Calculations on YPt5 [P6/mmm] with r²SCAN yield a D(EF) with spin-orbit interaction of 0.67 per eV per atom and a cohesive energy including spin-orbit coupling of 5.69 eV per atom.